Simulation summary

Zr<sub>4</sub>ZnCdO [#2] was studied in HSE06, where its N(E) within ~0.4 eV of E<sub>F</sub> equals 0.561 states/eV per atom and its ΔH<sub>mix</sub> relative to Zr<sub>4</sub>Zn<sub>2</sub>O (C2/m) and Zr<sub>4</sub>Cd<sub>2</sub>O (C2/m) equals 14.62 meV/atom. Within HSE06, a gallium-on-aluminum substitution (4-fold site) in dicalcium aluminate [#69] (1 out of 8) (remark: doubtful: it includes the strain energy of another functional's geometry) is found to have a substitutional energy of 2.85 eV. Neutral vanadium on the nickel site (site 5 of 5) in VMnNi<sub>14</sub> [#123] (32-atom host supercell) was studied in r2SCAN+rVV10 (remark: doubtful), where its N(E) within ~0.4 eV of E<sub>F</sub> equals 1.015 states/eV per atom, its spin polarization ratio near the Fermi energy equals -45.02 %, its total spin magnetic moment of the cell equals 18.23 Bohr magnetons and its largest atomic spin magnetic moment equals 3.620 Bohr magnetons. Within PBEsol+SOC, a niobium-on-iridium substitution in CrIr<sub>3</sub> [#221] (with 16.7% niobium) is found to have a N(E) within ~0.4 eV of E<sub>F</sub> of 0.873 states/eV per atom, a total spin magnetic moment of the cell of 1.917 Bohr magnetons, a largest atomic spin magnetic moment of 1.272 Bohr magnetons and a highest atom-resolved orbital moment m<sub>L</sub> in absolute value of 0.039 Bohr magnetons. Co<sub>2</sub>ZnSn<sub>4</sub> [#166] was studied in rev-vdW-DF2 (remark: doubtful: it includes the strain energy of another functional's geometry), where its heat of formation equals -0.09 eV atom⁻¹. Within LAK, a sulfur-on-bromine substitution (site 1 of 2) in Ag<sub>2</sub>SnGeBr<sub>6</sub> [#146] (1 out of 18) is found to have a calculated largest gap near E<sub>F</sub> of 1.959 eV and a calculated energy of the lowest unoccupied state relative to the highest occupied state of 0.000 eV. Within HISS, the GeSi<sub>3</sub>C<sub>3</sub>Sn(010) surface [#38] (6.9 Å thick film) is found to have a calculated band gap of 0.00 eV. TaCo<sub>2</sub>Ni [#119] was studied in PBEsol, where its polycrystalline longitudinal sound velocity equals 5.691 km s⁻¹, its aggregate shear-wave velocity V<sub>S</sub> equals 3.051 km s⁻¹ and its Debye temperature from elastic wave velocities equals 445.3 K.